DFT results

Task: estimate the HSE06 (partly with r²SCAN force constants) + T-matrix and Boltzmann transport result for Y replacing C in 3C-silicon carbide [No. 216] (off-centre Y configuration, q = +3, n$_{def}$ = 1 × 10^20 cm^-3, phonon–electron scattering omitted) (remark: the same calculation in r2SCAN missed its lab check on dopants that give free carriers; the defect's scattering is probably a little low; from a small supercell, whose images affect the defect strongly).
Answer: mean phonon-defect scattering rate (2 THz) 13 ns⁻¹, mean phonon-defect scattering rate (3 THz) 140 ns⁻¹, mean phonon-defect scattering rate (4 THz) 48 ns⁻¹, mean phonon-defect scattering rate (6 THz) 140 ns⁻¹, mean phonon-defect scattering rate (8 THz) 230 ns⁻¹ and mean phonon-defect scattering rate (12 THz) 190 ns⁻¹